Calculated properties

Compound & Symmetry & System & Theory & Remark & Result \\
\hline
NiO₂ & P6₃mc & sheet, 1 layer & r2SCAN+D3(BJ) & - & cleavage energy 0.35 J/m^2 \\
Ga₂BN₃(100) surface & Imm2 & 4.4 Å film & HLE17 & - & valence band maximum below the vacuum level 6.50 eV \\
Sc4SnN2S & P-6m2 & neutral N vacancy, 32-atom cell, from the pure elements & DFT-PBEsol & - & formation energy E_f 4.84 eV \\
BaRh₃B₂ & P6/mmm & substitutional Au on the Rh site, 1 in 18 & vdW-DF2 & doubtful: it includes the strain energy of another functional's geometry & energy of substitution 1.76 eV \\
Fe2Co2Ni & I4mm & (110) surface, 5.2 Å film & DFT-PBEsol & - & surface energy 2.82 J/m^2 \\
Pd₈AuIn₂(001) surface & C2/m & 12.1 Å film & vdW-DF-cx & - & density of states within about 0.2 eV of the Fermi energy 0.625 states/eV per atom \\
Cs2Zn2STe2 & C2/m & (010) surface, 11.0 Å film & DFT (LDA) & - & valence band maximum below the vacuum level 4.47 eV \\
MgHg2Se3 & Imm2 & - & SevenNet-l3i5 (machine-learned potential) & - & lowest optical phonon frequency at Γ (imaginary shown as negative) 26.07 cm^-1 \\
Ca2Ta2O7 & Fd-3m & C substituting for O (next to 4 Ca), 1 in 28 & DFT-r2SCAN & doubtful & calculated maximum gap around the Fermi energy 0.912 eV \\
Mo₃Ga₃B & Imm2 & - & DFT-PBEsol & - & formation energy from the elements 0.14 eV/atom \\
Fe₄Zn₃(001) surface & I4/mmm & 10.0 Å film & BEEF-vdW & - & net magnetization 1.09 μ_B/atom \\
Li2RuBr6 & P-31m & sheet, 1 layer & PBEsol+DMFT & - & calculated band-gap energy 0.42 eV \\
LaAuGa₂Al₄ & P4/mmm & - & r2SCAN+SOC & - & density of states within about 0.4 eV of the Fermi energy 0.228 states/eV per atom \\
antiperovskite Ca₃SnO & Pm-3m & substitutional Br on the O site, 1 in 8 & TM & doubtful: it includes the strain energy of another functional's geometry & energy of substitution 5.11 eV \\
HgZn2S3 & R3m & (11-20) surface, 3.9 Å film & DFT-r2SCAN & - & surface energy 0.29 J/m^2 \\
Li₂NbF₆(10-10) surface & P-31m & 8.6 Å film & DFT-PBEsol & doubtful: a missing or small moment may come from starting with too little spin, or none & WF 2.85 eV \\